- In3NPAs in P3m1: r2SCAN meta-GGA (remark: doubtful: it includes the strain energy of another functional's geometry) formation energy -0.10 eV atom⁻¹
- Cd2SeTe in P3m1, No. 156: r2SCAN meta-GGA (remark: doubtful: it includes the strain energy of another functional's geometry) formation energy -0.63 eV atom⁻¹